First-principles data

PBE0@PBE run on cubic GaN(110) slab, 11.3 Å thick film finished: electron affinity = 3.73 eV [observed: GaN (P63mc): electron affinity = 4.1 eV (n-type)]
optB86b-vdW run on Ge3Si2Sn(100) slab in I-4m2, d_slab = 8.1 Å, hydrogen termination finished: electron affinity = 3.64 eV
r2SCAN meta-GGA run on LaO4Sb(010) slab in Pbcn, 12.9 Å thick film finished: electron affinity = 2.00 eV
DFT (PBEsol) run on Al2Ge2O7 in C2/c, (001) surface, 9.1 Å film finished: electron affinity = 4.54 eV